ThNi2P2 [P4/nmm] by DFT (PBEsol) -> min. optical phonon freq. at Γ (imag. as negative) 43.72 cm⁻¹
WMoN2 [P3m1] by DFT (PBE) -> atomic volume 10.2 Å³/atom